Simulation summary

| Compound | Space group | System | lab value | Functional | Remark | Result |
|---|---|---|---|---|---|---|
| K2TaNbO6 | Fm-3m | neutral Nb vacancy, 40-atom cell | - | rSCAN | - | net magnetic moment of the simulation cell (spin only) 5 μ_B; maximum atom-resolved spin moment 0.530 μ_B |
| Zn2Hg2S3Se | P3m1 | - | - | Stillinger-Weber (force field) | - | Voigt–Reuss–Hill shear modulus 29.19 GPa; Young's modulus (Voigt–Reuss–Hill average) 77.57 GPa; stiffness matrix element C11 114.2 GPa; stiffness matrix element C12 56.98 GPa; stiffness matrix element C13 52.83 GPa; stiffness matrix element C33 126.2 GPa |
| TaSiC2 | P3m1 | As substituting for C (site 1 of 6), 1 in 24 | - | PBE | - | substitutional energy 1.49 eV |
| wurtzite GaP | P63mc | (10-10) surface, 9.9 Å film | GaP (F-43m): electron affinity = 3.61 eV | PBE | - | CBM depth below vacuum 3.83 eV |
| Mg2CdZnO4 | Cm | (010) surface, 6.7 Å film | - | WC | - | CBM depth below vacuum 3.75 eV |
| zinc(II) selenide (ZnSe) | I-4m2 | neutral interstitial Zn (Zn(i)), under +1.2% of biaxial strain in the (001) plane, 32-atom cell | - | PBEsol | - | maximum displacement of a host atom from its unrelaxed position 0.127 Å |
| ThMn12-type TiBe12 | - | neutral vacancy on the Be sublattice (VBe) (14-fold site), 52-atom cell | - | PBE | - | D(E) averaged from about 0.4 eV below to about 0.4 eV above EF 0.229 states/eV per atom |
| Sn2S3Se | Pm | 2D sheet, 1 layer | - | PBE+D3(BJ) | doubtful | E_vac − E_VBM 6.40 eV |
| WMo3S6Se2 | P3m1 | neutral W-on-Mo antisite (site 2 of 3), 36-atom cell, from the pure elements | - | PBE+D3(BJ) | - | E_form 0.26 eV |
| Ru-Ir compound Ru3Ir5 | Amm2 | neutral vacancy on the Ru sublattice (VRu) (site 2 of 3), 32-atom cell | - | r2SCAN | - | avg. 1NN radial relaxation around the defect (+ outward, − inward) -0.015 Å; maximum displacement of a host atom from its unrelaxed position 0.035 Å |
| Ti3MoSi2C6 | C2 | (100) surface, 4.8 Å film | - | r²SCAN+D3(BJ) | - | D(E) averaged from about 0.2 eV below to about 0.2 eV above EF 0.268 states/eV per atom |
| rock-salt TaC | Fm-3m | (001) surface, 4.4 Å film | TaC (phase not stated): mean surface energy = 1.29 J/m² (1373 K) | LDA | doubtful: it includes the strain energy of another functional's geometry | surface energy σ 2.18 J/m^2 |
| Mn6YSi4Ge2 | P6/mmm | - | - | PBE | - | D(E) averaged from about 0.4 eV below to about 0.4 eV above EF 0.572 states/eV per atom; spin polarisation near the Fermi level 9.50 %; maximum atom-resolved spin moment 1.986 μ_B |
| Ti-Co-Al compound TiCo4Al | F-43m | Pb incorporated on the Al sublattice (PbAl), 1 in 4 | - | PET-OMat-S (machine-learned potential) | - | substitutional energy 2.02 eV |
| VS2 | - | Hf substituting for V in a sheet, 1 in 12 | - | PBEsol | - | lattice parameter a 3.168 Å; out-of-plane distance between the outermost atoms 2.950 Å; ⟨d⟩ from the doped site to its 6 NNs 2.464 Å; per-atom area change ΔA/A0 2.832 % |
| rock salt scandium mononitride(001) surface | Fm-3m | 6.7 Å film | - | r2SCAN | doubtful: it includes the strain energy of another functional's geometry | surface energy σ 1.35 J/m^2 |